First-principles data

- calcium magnesium metasilicate diopside: HSEsol elastic constant C33 282 GPa, elastic constant C44 82.1 GPa, elastic constant C66 76.2 GPa
- spinel CoCr2O4 (Fd-3m): PBE+D3 (remark: D3 may have made this false; of the electrons alone, at long wavelengths) refractive index 3.36, birefringence 0.000